Simulation summary

SevenNet-0 (machine-learned potential) gives ScNbO4 (space group P-4m2, tetragonal) (at 15 GPa) (remark: doubtful) a volume of 9.8 Å³/atom.